DFT (r2SCAN) gives a Zn atom (bonded to 4 O; 3.54 Å from the defect) at interstitial H (charge -1; as H on metal; nearest metals Zn at 1.7 Å, In at 1.9 Å, Zn at 3.0 Å, Ga at 3.3 Å and Ga at 3.5 Å) in a-InGaZnO4 (low density, 5.53 g/cc) (remark: such values missed their lab check; a learned potential made the glass; usually not the lowest form at this charge) a quadrupole coupling C_Q of ⁶⁷Zn of 44.1 MHz and a field-gradient asymmetry η of 0.50.